First-principles data

1. Eu(H2PO4)2·H2O (P-1): r²SCAN+U average europium spin moment with its induced spin polarisation included 7 μB
2. Ba5Sn2As (I4/mcm): r2SCAN meta-GGA DOS at the Fermi level 0.039 per eV per atom
3. Ba2InGa4Al3 (P-4m2, #115): r2SCAN meta-GGA ΔHf -0.43 eV atom⁻¹
4. ScCuGe (P-62m, #189): r2SCAN meta-GGA mean imaginary part of the interband dielectric function from 800 to 2500 nm 24